- hexagonal ordered AlP0.5As0.5 (#187), (11-20) surface plane, slab thickness = 7.3 Å: HSE06 (remark: doubtful: this k-mesh is coarse for a metal) WF 5.90 eV
- tetragonal LaYBi (#139), (001) surface plane, slab thickness = 8.9 Å: PBEsol WF 2.79 eV
- NiAu2Zn, (110) slab, roughly 8 Å in thickness, outermost Au sites occupied by Ag: rev-vdW-DF2 WF 4.75 eV
- ZrAgAl (I4mm), (110) surface, 10.7 Å film: HSE06 WF 3.98 eV
- CTa2, (11-20) film, about 8 Å thick, with Nb for the outermost Ta: LDA WF 3.70 eV
- Ni2Zn2Ge (P-3m1), (10-10) surface, 10.2 Å film: HSE06 WF 4.25 eV
- monoclinic LaAg5Zn7 (#5), (100) surface plane, slab thickness = 9.1 Å: r²SCAN WF 4.11 eV
- WRu5, (10-10) slab, ~8 Å thick ({11-20} of the parent hexagonal lattice), outermost Ru replaced by Cu: r²SCAN WF 4.97 eV
- LuAu4 (I4/m), (100) surface, 9.9 Å film: BEEF-vdW WF 4.84 eV
- trigonal PtAu2 (#164), (10-10) surface plane, slab thickness = 12.2 Å: PBEsol WF 5.35 eV
- tetragonal AgAl3 (#129), (110) surface plane, slab thickness = 10.2 Å: r²SCAN WF 4.46 eV
- orthorhombic Nb3Ru (#63), (001) surface plane, slab thickness = 9.0 Å: r²SCAN WF 4.38 eV
- tetragonal Ni3CuAl2 (#123), (101) surface plane, slab thickness = 8.2 Å: PBEsol WF 4.28 eV
- LaCr2P2 (I4/mmm), (101) surface, 3.6 Å film: rev-vdW-DF2 WF 4.42 eV
- monoclinic Au4Sn2Bi3 (#12), (010) surface plane, slab thickness = 8.4 Å: r2SCAN+D3(BJ) WF 4.40 eV
- LaRhCuZn (R3m), (11-20) surface, 4.3 Å film: HSE06 WF 3.74 eV